Calculated properties

TaNbRu4Pt2 (I4/mmm, No. 139); SevenNet-0 (machine-learned potential); lowest optical phonon at the zone centre (negative if imaginary) 47.72 cm⁻¹
CdSe (P21/m, No. 11), under an applied pressure of 1.5 GPa; PET-MAD-S 1.6 (machine-learned potential); lowest optical phonon at the zone centre (negative if imaginary) 31.13 cm⁻¹
NiPt2Au9 (C2/m, No. 12), (001) plane strained biaxially by -1.5%; GGA-PBEsol; lowest optical phonon at the zone centre (negative if imaginary) 34.24 cm⁻¹
NaIn3P2Te2 (P-4m2, No. 115), -3% equibiaxial strain in (001), other strain components zero; CHGNet 0.3.0+D3(BJ) (machine-learned potential); lowest optical phonon at the zone centre (negative if imaginary) -31.78 cm⁻¹
Mg2PdO4 (Cmmm, No. 65); DFT-LDA; lowest optical phonon at the zone centre (negative if imaginary) 170.2 cm⁻¹; mean electronic relative permittivity 4.819; long-wavelength refractive index (mean over directions) 2.195
HfRuCoZn (F-43m); HSEsol; lowest optical phonon at the zone centre (negative if imaginary) 178.2 cm⁻¹
Cu5Ni (P4/mmm, No. 123); HSE; lowest optical phonon at the zone centre (negative if imaginary) 87.50 cm⁻¹
Ni3Ag2Bi (P-6m2, No. 187); r²SCAN; lowest optical phonon at the zone centre (negative if imaginary) 23.88 cm⁻¹